## dipolar dissociation (DD) channel e⁻ + AlFCl → F⁻ + [AlCl]⁺ + e⁻ (gas phase)
B2GP-PLYP-D3(BJ)//ωB97X-D3(BJ) results
remark: not checked against measurements
thermochemical reaction threshold ΔE(0 K): 10.42 eV

## loss of one F atom from adsorbed CF3C(O)CC(CF)O to the surface, forming CC(O)CC(CF3)O* and F*, on Al-terminated CuAl2(001) (θ phase)
rev-vdW-DF2 results
remark: not checked against measurements; the surface itself rearranges
reaction energy for separately adsorbed reactants and products: -1.88 eV

## the gas-phase ion-pair formation e⁻ + Zn(SiCl3)Cl → ZnCl⁻ + SiCl3⁺ + e⁻
B2GP-PLYP-D3(BJ)//ωB97X-D3(BJ) results
remark: not checked against measurements
thermochemical reaction threshold ΔE(0 K): 8.76 eV

## thermal ALD of Ru on Ru(0001) using Ru(acac)3 and H2O, doses: 10 Pa for 2 s then 100 Pa for 10 s, with 5 s purges, acac: acetylacetonate
a mean-field microkinetic model on optB88-vdW//rev-vdW-DF2 (worse than guessing on published processes) results
remark: this model missed its lab check; the model has no sink for the precursor's carbon, so any that stays limits growth; self-limited growth
net Ru GPC at 300 °C: 1.1 atoms/nm²
net Ru GPC at 400 °C: 1.4 atoms/nm²

## Mo (space group Im-3m), under equibiaxial tensile strain in the (111) plane, relaxed along the normal
r²SCAN results
out-of-plane strain at 0.8% biaxial strain: -0.8 %
out-of-plane strain at 2% biaxial strain: -1.8 %
out-of-plane strain at 4% biaxial strain: -3.3 %

## Al2O3/SiO2 on a (001)-oriented silicon substrate, Si atom (bonded to 4 O at 1.56 to 1.62 Å; 1.6 Å into the amorphous SiO2 from the Si/SiO2 interface at the channel's lower face) in a stack
r2SCAN ΔSCF on HSE06 geometries results
remark: atoms' shifts narrowly missed their lab check; one small model of the interface; the frozen core made Si's shifts 12% too large in test molecules; includes this model's interface dipole
Si 2p core-level shift with respect to the mean binding energy in the silicon interior: 3.07 eV

## hydroxylated α-Al2O3(0001) with 15.3 bridging OH/nm², reaction O-H* + O-Zr(NMe2)3* → (O)2Zr(NMe2)2* + HNMe2 (later ligand exchange; following O-H* + Zr(NMe2)4 → O-Zr(NMe2)3* + HNMe2; the grafted Zr is bonded to one O and two OH of the surface), 1.37 nm² simulation cell
r2SCAN+rVV10 results
ZPE correction to E_a: -0.10 eV
ΔE_ZPE of the reaction, with the products at infinite separation: -0.02 eV

## gaseous ZnH(SH), name: hydrido(sulfanyl)zinc
ωB97X-D3(BJ) results
Zn(center)–H(ligand) distance: 1.529 Å
Zn–S separation: 2.167 Å
H–Zn–S angle: 179 °

## ZnEt2 adsorbed on fluorinated rutile TiO2(110), with 5.2 terminal F and 5.2 bridging F per nm², coverage 0.87 per nm², reacted: its Zn on 2 F and 1 O, rearranged, and in the adsorbate 1 Zn-C bond opened and 1 Zn-H and 1 C-C bonds formed
r2SCAN+rVV10 results
remark: not checked against measurements; depends on the slab's thickness; the surface is metastable, as it has a lower form; other products may be lower
energy change on reactive adsorption of the gas-phase molecule (negative if exothermic): -2.82 eV

## clean TiN(100), reaction [C2H5O]* + Ru(EtCp)(dmpd) → dmpd* + [C2H5O]Ru(EtCp) (Ru(EtCp)(dmpd) = (2,4-dimethylpentadienyl)(ethylcyclopentadienyl)ruthenium) at a full inhibitor layer of ethanol (bound by EtOH → C2H5O* + ½ H2; 6.7 per nm²), supercell area 1.78 nm², p_gas = 10 Pa
transition-state theory on r2SCAN+rVV10 results
remark: not checked against measurements; from a constrained structure, not a true saddle; its electronic state is in doubt; the final products' energy is unknown; with estimated vibrations
log10(r_net / s⁻¹) per site at 150 °C, competing reactions neglected: -70.5
log10(r_net / s⁻¹) per site at 250 °C, competing reactions neglected: -57.3
log10(r_net / s⁻¹) per site at 350 °C, competing reactions neglected: -48.4

## isolated Cu adatom on a pseudomorphic Ni monolayer on Co(0001)
RPBE results
remark: the added element's arrangement is assumed
nearest-neighbor Ni distance at the lowest-energy site: 2.43 Å
height above the topmost atom of the clean surface at the most stable adsorption site: 1.93 Å
Bader charge at the most stable site: 0.04 e
unsigned Hirshfeld spin moment of the adatom in its ground-state adsorption site: 0.02 μ_B
E_hcp − E_fcc: 0.007 eV

## defective α-AlF3(01-12) surface with one AlF3 added as an ad-unit, ligand transfer F* + HBr → Br* + HF, which hands Br to the added Al atom (originally bonded to 5 F), in-plane supercell area: 1.92 nm2
r2SCAN+rVV10 results
zero-point energy correction to the activation barrier, relative to the adsorbed state: -0.04 eV
zero-point correction to the apparent activation barrier, measured from the separated reactants: 0.00 eV
ΔZPE_ads (before reaction): 0.04 eV
reaction ZPE change, ΔZPE_rxn (separated products minus separated reactants): 0.04 eV